Simulation summary

Task: estimate the r²SCAN-D4//ωB97X-D3(BJ) result for the gas-phase oxidative addition Ni(CO)3 + Si2H6 → Ni(SiH3)2(CO)3 (remark: the same calculation in ωB97M-V missed its lab check on activation energies).
Answer: activation enthalpy at 298 K (from separated reactants, singlet path) 0.5 kJ/mol

Q: What does ωB97M-V//ωB97X-D3(BJ) give for Cl + In(CH3)3 → HCl + In(CH2)(CH3)2 (abstraction, gas phase) (remark: this method missed its lab check on activation energies; the saddle lies below the separated products)?
A: The activation enthalpy at 298 K (from separated reactants, doublet path) is -31.9 kJ/mol.